DFT results

At the r2SCAN+rVV10 level, BaRbS4Ta [Pnma] shows a gap slope with pressure of -40.8 meV/GPa, a calculated gap slope with log volume of 1.21 eV, a calculated least direct gap slope with log volume of 0.96 eV and a hydrostatic bulk modulus of 29.7 GPa.

At the r2SCAN meta-GGA level, K3LuO8P2 [P21/m] shows a gap slope with pressure of 99.0 meV/GPa, a calculated gap slope with log volume of -5.69 eV, a calculated least direct gap slope with log volume of -5.34 eV and a hydrostatic bulk modulus of 57.5 GPa.